First-principles data

rhombohedral RbLiPb$_{2}$Cl$_{6}$ (No. 146) by r2SCAN+rVV10 => effective mass of conduction electrons within the a–b plane 1.1 mₑ, electron m* (∥ c) 0.90 mₑ